Simulation summary

rocksalt PbSe (Fm-3m), (001) plane strained biaxially by +2.25% by PBEsol => calculated band gap 0.29 eV; vs expt.: unstrained PbSe (cubic, Fm-3m): band gap = 0.28 eV
zinc-blende AlAs (F-43m) by B3LYP => calculated band gap 2.91 eV; vs expt.: band gap = 2.2 eV (zinc blende, 300 K)